Simulation summary

Within HISS, the Zn-C pair (Zn$_\text{Si}$–C$_\text{i}$) in diamond cubic Si (net spin 1 μB at charge -1 and 0 μB at charge -2, in a metastable form at charge -1) (remark: the same atoms are lower as another defect; such values missed their lab check) is found to have an emission linewidth at 0 K for hole capture by the -2 charge state of 0.15 eV.